DFT results

compound; symmetry; method; volume [Å³/atom]
Cs2K3PuO6; C2/m; r2SCAN+U; 20.9
Cs2NaMoCl6 double perovskite; -; r2SCAN+U+rVV10; 27.9
orthorhombic ScPd3Sn2; No. 65; r²SCAN; 18.1
monoclinic CsRbAgP; No. 11; r2SCAN+rVV10; 32.1
triclinic Ag13Au2; No. 2; r²SCAN; 17.3
RbLiWBr6; C2/c; r2SCAN+U+rVV10; 33.3
monoclinic Pd2Pt3Cu3; No. 12; r²SCAN; 13.9
cubic MgWFe4; No. 216; r²SCAN; 13.1
triclinic C9H10HoN3O9; No. 2; r2SCAN+rVV10; 9.7
LiInCr4S8; F-43m; r²SCAN; 18.9
rhombohedral Y3Ir7Zn2; No. 166; r²SCAN; 17.3
C14H17BrN2; P21; r2SCAN+rVV10; 9.6
monoclinic Tl2USbTe4; No. 10; r2SCAN+rVV10; 34.9
orthorhombic Pd13Au3; No. 38; r²SCAN; 15.4
Sc2CoPtGa4; Amm2; r²SCAN; 16.2
tetragonal MgCoB; No. 129; r²SCAN; 11.5